First-principles data

Compound  Symmetry  Theory  Remark  Result  experiment
BaIrMnO6  No. 163  r²SCAN+U  -  largest atomic moment 2.59 μB; magnetisation 0.00 T  -
HNiO2  No. 15  r²SCAN+U  the magnetic order is undecided  largest atomic moment 1.67 μB; magnetisation 0.34 T; lead of parallel spins over the best other order 0.0 meV per magnetic atom  -
Fe2O4Sr  No. 162  r2SCAN  -  largest atomic moment 3.45 μB; magnetisation 0.00 T; lead of parallel spins over the best other order -469 meV per magnetic atom  -
tetragonal Mn2PtSn  I-4m2  PBE  -  largest atomic moment 3.38 μB; magnetisation 0.00 T; size of the spin polarisation at Fermi level 0.0 %; lead of parallel spins over the best other order -141 meV per magnetic atom  -
LiFeW3Cl12  P312  r²SCAN+U+rVV10  the magnetic order is undecided  largest atomic moment 3.59 μB; magnetisation 0.03 T; lead of parallel spins over the best other order -27 meV per magnetic atom  -
Cl3MnNa  No. 82  r²SCAN+U  -  largest atomic moment 4.47 μB; magnetisation 0.00 T; lead of parallel spins over the best other order -19.8 meV per magnetic atom  -
Li7N3Ni2  No. 191  r2SCAN  -  largest atomic moment 0.70 μB; magnetisation 0.00 T; lead of parallel spins over the best other order -24 meV per magnetic atom  -
Fe2O2Br  Immm  r²SCAN+rVV10  -  largest atomic moment 3.45 μB; magnetisation 0.00 T; size of the spin polarisation at Fermi level 0.0 %; lead of parallel spins over the best other order -133 meV per magnetic atom  -
BaH2Mn2  No. 12  r2SCAN  -  largest atomic moment 3.24 μB; magnetisation 0.00 T; size of the spin polarisation at Fermi level 0.0 %; lead of parallel spins over the best other order -112.4 meV per magnetic atom  -
Mn5Na4O10  No. 12  r²SCAN+U+rVV10  -  largest atomic moment 3.31 μB; magnetisation 0.00 T; lead of parallel spins over the best other order -22 meV per magnetic atom  -
Ge2La2MnRu  No. 129  r2SCAN  -  largest atomic moment 3.87 μB; magnetisation 0.00 T; size of the spin polarisation at Fermi level 0.0 %; lead of parallel spins over the best other order -126 meV per magnetic atom  -
Li4O4Rh  No. 136  r2SCAN  -  largest atomic moment 1.44 μB; magnetisation 0.36 T; lead of parallel spins over the best other order 7 meV per magnetic atom  -
Co3Fe6Ti  No. 123  PBE  -  largest atomic moment 2.68 μB; magnetisation 1.87 T; size of the spin polarisation at Fermi level 12 %; lead of parallel spins over the best other order 111 meV per magnetic atom  -
Fe2NiPt  No. 123  PBE  -  largest atomic moment 2.83 μB; magnetisation 1.51 T; size of the spin polarisation at Fermi level 45 %; lead of parallel spins over the best other order 60 meV per magnetic atom  Fe2NiPt (L1_0, P4/mmm): saturation magnetisation = 1.66 T (film on MgO, nominal 25 at.% Ni, SQUID magnetometry)
FFeNaO4S  No. 15  r²SCAN+U  -  largest atomic moment 3.40 μB; magnetisation 0.00 T; lead of parallel spins over the best other order -18 meV per magnetic atom  -
CoLi4O4  No. 63  r²SCAN+U  -  largest atomic moment 3.03 μB; magnetisation 0.00 T; lead of parallel spins over the best other order -35 meV per magnetic atom  -